compound; space group; system; functional; remark; surface energy [J/m²]
Ca2BiSb; R3m; (11-20) surface, 4.9 Å film; MS-B86bl; doubtful: it includes the strain energy of another functional's geometry; 0.6
GaGe3Ti2; Amm2, orthorhombic; (010) surface, 10.9 Å thin film; r²SCAN; -; 1.8